DFT results

[GGA-PBEsol] Sn2GeSiO8 in Cmm2, -1.5% uniaxial strain along [001]: unit-cell parameter a = 6.439 angstrom, lattice parameter b = 6.459 angstrom, c-axis lattice parameter = 5.937 angstrom, density = 6.269 g/cm^3, avg. NN distance rNN = 1.868 angstrom, minimum distance from O to its nearest neighbors = 1.790 angstrom
[GGA-PBE] CoSe in Cmcm, +2% isotropic strain within the (001) plane: unit-cell parameter a = 3.699 angstrom, lattice parameter b = 6.399 angstrom, c-axis lattice parameter = 5.153 angstrom, density = 7.510 g/cm^3, avg. NN distance rNN = 2.489 angstrom, minimum distance from Se to its nearest neighbors = 2.489 angstrom; vs experiment: unstrained CoSe (P63/mmc): density 7.65 g/cm³ (288 to 298 K)
[r2SCAN meta-GGA] KFeCl₄ in P2₁/c, ferromagnetic order: unit-cell parameter a = 7.302 angstrom, lattice parameter b = 9.882 angstrom, c-axis lattice parameter = 12.12 angstrom, density = 2.251 g/cm^3, avg. NN distance rNN = 2.369 angstrom, lattice parameter β (conventional cell) = 127.0 deg
[PBE+D3(BJ)] δ-GaSe, +3% isotropic strain within the (0001) plane: unit-cell parameter a = 3.892 angstrom, c-axis lattice parameter = 31.23 angstrom, density = 4.821 g/cm^3, avg. NN distance rNN = 2.485 angstrom, minimum distance from Ga to its nearest neighbors = 2.456 angstrom, longest Ga–X distance (X = first-shell neighbor) = 2.515 angstrom; vs experiment: unstrained GaSe (hexagonal): density 5.03 g/cm³ (300 K); unstrained GaSe (δ, P63mc): a = 3.755, c = 31.99 Å (single crystal, X-ray diffraction)